First-principles data

We ran HSE06 on In2GaAlP2As2 (space group C2) and found that its bulk modulus B is 72 GPa.
When a neutral F interstitial in MgZn5O6 (space group Pm) (24-atom cell, from the pure elements) is calculated with SevenNet-0 (machine-learned potential), the ΔE_f is -0.45 eV.
When a neutral Nb vacancy defect (site 2 of 3) in tetragonal Ta3Nb5 (space group P4/mmm) (supercell of 32 atoms) is calculated with HSE06, the near-Fermi-level density of states (DOS, window half-width ≈ 0.4 eV) is 1.115 states/eV per atom.
When a (110)-oriented tetragonal WPt2Cu surface (space group P4/mmm) (3.9 Å slab) is calculated with PBEsol, the work function φ is 5.13 eV.